InGaZnO₄ with an amorphous structure, O atom (bonded to 2 In, 1 Ga and 1 Zn; 3.66 Å from the defect) at interstitial H (charge -1; as H on metal; nearest metals Zn at 1.6 Å, In at 1.9 Å, Zn at 2.6 Å, Ga at 3.0 Å and In at 3.3 Å) by r2SCAN (remark: not checked against measurements; a learned potential made the glass; usually not the lowest form at this charge; without the cell's charged background, about 0.2 eV higher per unit of positive charge; with the core hole its sign may differ) → initial-state chemical shift of the O 1s binding energy from its mean in the defect-free film 0.24 eV, O 1s binding energy shift without final-state effects, relative to the same atom in the absence of the defect -0.14 eV